Within r2SCAN + Landauer transport, Al at the Σ3 (111)[1-10] STGB in bcc Mo (replacing Mo, 1.45 solute atoms per nm²) (remark: this method missed its lab check on pure metals' clean boundaries; may not be converged) is found to have a RA_doped − RA_clean of 0.044 fΩ m², an area-specific resistance of 0.831 fΩ m², an average reflection probability R of 50.1 % and an area-normalized Landauer conductance of 0.6034 ×10¹⁵ S/m².
Cu substituting for Si at the (110) twin boundary in MnP-type NiSi (2.94 solute atoms per nm²) was studied in PBEsol + Landauer transport (remark: the same calculation in r2SCAN missed its lab check on pure metals' clean boundaries; may not be converged), where its RA_doped − RA_clean equals 0.32 fΩ m², its area-specific resistance equals 1.47 fΩ m², its average reflection probability R equals 47.5 % and its area-normalized Landauer conductance equals 0.3235 ×10¹⁵ S/m².
Si at the Σ9 (221)[1-10] symmetric tilt grain boundary in fcc Cu (substituting for Cu, 5.21 solute atoms per nm²) was studied in PBEsol + Landauer transport (remark: the same calculation in r2SCAN missed its lab check on pure metals' clean boundaries; may not be converged), where its RA_doped − RA_clean equals 0.098 fΩ m², its area-specific resistance equals 0.345 fΩ m², its average reflection probability R equals 28.2 % and its area-normalized Landauer conductance equals 0.8180 ×10¹⁵ S/m².
Ta at the Σ5 (001) twist grain boundary in fcc Rh (substituting for Rh, 2.77 solute atoms per nm²) was studied in r2SCAN + Landauer transport (remark: this method missed its lab check on pure metals' clean boundaries; the solute changed the boundary's structure; may not be converged), where its RA_doped − RA_clean equals 0.111 fΩ m², its area-specific resistance equals 0.509 fΩ m², its average reflection probability R equals 54.8 % and its area-normalized Landauer conductance equals 1.076 ×10¹⁵ S/m².
interstitial O at the Σ7 (321)[-111] symmetric tilt grain boundary in CsCl-type RuAl (solute coverage of 3.0 nm⁻²) was studied in PBEsol + Landauer transport (remark: the same calculation in r2SCAN missed its lab check on pure metals' clean boundaries; may not be converged), where its RA_doped − RA_clean equals 0.030 fΩ m², its area-specific resistance equals 1.10 fΩ m², its average reflection probability R equals 60.0 % and its area-normalized Landauer conductance equals 0.5472 ×10¹⁵ S/m².
NiAl (CsCl structure) Σ3 (112)[1-10] STGB containing Al substituted for Ni (solute coverage of 2.49 nm⁻²) was studied in PBEsol + Landauer transport (remark: the same calculation in r2SCAN missed its lab check on pure metals' clean boundaries; may not be converged), where its RA_doped − RA_clean equals 0.062 fΩ m², its area-specific resistance equals 0.343 fΩ m², its average reflection probability R equals 26.5 % and its area-normalized Landauer conductance equals 0.7723 ×10¹⁵ S/m².
Mg at the Σ5 (210)[001] symmetric tilt grain boundary in fcc Ir (substituting for Ir, 6.05 solute atoms per nm²) was studied in LAK + Landauer transport (remark: the same calculation in r2SCAN missed its lab check on pure metals' clean boundaries; may not be converged), where its RA_doped − RA_clean equals 0.556 fΩ m², its area-specific resistance equals 1.04 fΩ m², its average reflection probability R equals 67.8 % and its area-normalized Landauer conductance equals 0.6510 ×10¹⁵ S/m².
Ta at the (10-11)[1-210] symmetric tilt grain boundary in hcp Ru (substituting for Ru, 7.6 solute atoms per nm²) was studied in LAK + Landauer transport (remark: the same calculation in r2SCAN missed its lab check on pure metals' clean boundaries; may not be converged), where its RA_doped − RA_clean equals 0.442 fΩ m², its area-specific resistance equals 0.730 fΩ m², its average reflection probability R equals 54.3 % and its area-normalized Landauer conductance equals 0.7443 ×10¹⁵ S/m².
Within r2SCAN + Landauer transport, O at an interstitial site of the asymmetric (1 -5 5)/(-7 -1 1) grain boundary (Σ17, 61.9°) in fluorite CoSi2 (77 sites prescreened with a machine-learned potential, this one at rank 1 from the most stable, 0.99 solute atoms per square nanometre) (remark: this method missed its lab check on pure metals' clean boundaries; may depend on the cell's size; may not be converged) is found to have a RA_doped − RA_clean of 0.090 fΩ m², an area-specific resistance of 3.06 fΩ m², a R̄ (incident from (1 -5 5) grain) of 71.1 %, a R̄ (incident from (-7 -1 1) grain) of 70.7 % and an area-normalized Landauer conductance of 0.2317 ×10¹⁵ S/m².
F at the Σ5 (310)[001] symmetric tilt grain boundary in bcc W (interstitial, 6.3 solute atoms per nm²) was studied in PBEsol+SOC + Landauer transport (remark: the same calculation in r2SCAN missed its lab check on pure metals' clean boundaries; the solute changed the boundary's structure; may not be converged), where its RA_doped − RA_clean equals 0.44 fΩ m², its area-specific resistance equals 1.68 fΩ m², its average reflection probability R equals 57.5 % and its area-normalized Landauer conductance equals 0.3421 ×10¹⁵ S/m².